Within r²SCAN, Rb2AsF5 (Cmcm) is found to have a Bader partial charge averaged over Rb sites of 0.92 e, a Bader partial charge averaged over As sites of 2.02 e and a Bader partial charge averaged over F sites of -0.77 e.
YScCu2Si2 (P-3m1) was studied in r²SCAN, where its average Bader volume per Y atom equals 15.5 Å³, its average Bader volume per Sc atom equals 10.7 Å³, its average Bader volume per Cu atom equals 16.4 Å³ and its average Bader volume per Si atom equals 21.9 Å³.
La2SnF8 (C2/m) was studied in r²SCAN, where its Sn 5p orbital occupancy per atom equals 0.7, its occupied Sn 5p band center relative to the valence band maximum equals -4.41 eV, its F 2p orbital occupancy per atom equals 5.5 and its occupied F 2p band center relative to the valence band maximum equals -3.54 eV.
Within r2SCAN+rVV10, Fr4AlSbCl12 (P4/mmm) is found to have a Bader partial charge averaged over Fr sites of 0.88 e, a Bader partial charge averaged over Al sites of 2.47 e, a Bader partial charge averaged over Sb sites of 2.34 e and a Bader partial charge averaged over Cl sites of -0.69 e.
Within r²SCAN, La4Cu2Ag5 (P2/m) is found to have an electronic density of states at the Fermi level N(EF) of 0.73 per eV per atom.
PtSiP (P2_1) was studied in r²SCAN, where its Bader partial charge averaged over Pt sites equals -0.98 e, its Bader partial charge averaged over Si sites equals 1.37 e and its Bader partial charge averaged over P sites equals -0.39 e.
Within r²SCAN, Hf2AsN (R3m) is found to have a Hf 5d projected DOS at the Fermi level (states/eV per Hf atom) of 0.11, an As 4s projected DOS at the Fermi level (states/eV per As atom) of 0.002, an As 4p projected DOS at the Fermi level (states/eV per As atom) of 0.015 and a N 2p projected DOS at the Fermi level (states/eV per N atom) of 0.023.
Within HSE06, WMo3Se8 (P-6m2) is found to have a calculated lowest direct bandgap of 1.69 eV, a calculated Eg (with SOC) of 1.27 eV and a calculated SOC-corrected minimum direct gap of 1.37 eV.
Within r²SCAN, Ba2Ag2F7 (C2/m) is found to have a mean combined spin moment of each Ag atom and the polarization it induces of 0.50 μB.
Within r²SCAN, Co2RhSe6 (C2/m) is found to have a ρλ product along the least favorable axis of 145 ×10⁻¹⁶ Ω m².
NaSr2InBr6 (R3) was studied in r2SCAN+rVV10 shifted to the HSE06 gap, where its RI at 589 nm (polarization ⊥ c) equals 1.87 and its n (E ∥ c, λ = 589 nm) equals 1.85.
Sc2TiTe4 (C2/m) was studied in r2SCAN+rVV10, where its Sc 3d orbital occupancy per atom equals 1.8, its occupied Sc 3d band center relative to the valence band maximum equals -2.81 eV, its Ti 3d orbital occupancy per atom equals 2.8, its occupied Ti 3d band center relative to the valence band maximum equals -1.70 eV, its Te 5s orbital occupancy per atom equals 1.8 and its occupied Te 5s band center relative to the valence band maximum equals -11.56 eV.